crystal	case	functional	remark	decadic logarithm of the rate constant for release of the gaseous product from the surface in s⁻¹ at 250 °C	log10 of the reactive sticking coefficient at 250 °C
a-SiO2 with a surface OH coverage of 4.1 per nm²	reaction O-H* + NiCp2 → O-Ni(C5H5)* + CpH (NiCp2 = bis(cyclopentadienyl)nickel) at a full inhibitor layer of (dimethylamino)trimethylsilane (bound by SiMe3(NMe2) + H* → SiC3H9* + C2H7N; 2.8 per nm²), less one molecule per cell,, in-plane cell area 1.45 nm², pressure of the gas 10 Pa	transition-state theory on r²SCAN+rVV10	not checked against measurements; one patch of a glass that a learned potential made; the slab has a lower form; with estimated vibrations	8.6	-9.9